Calculated properties

cubic LiThCu4 (F-43m), wavelength: 633, thickness: 10 by DFT-PBE -> smallest principal plasma frequency ħω_p 3.75 eV, reflectance at 633 nm 49 %, negative of the ratio of the real to the imaginary part of the permittivity at 633 nm 0.12, lightness L* 77, CIELAB red–green component -1, b* (yellowness/blueness) -4
hexagonal Li2AgP (P63/mmc) by DFT-HSE06 -> density 4.07 g/cm^3, decomposition energy (negative if stable) -11 meV/atom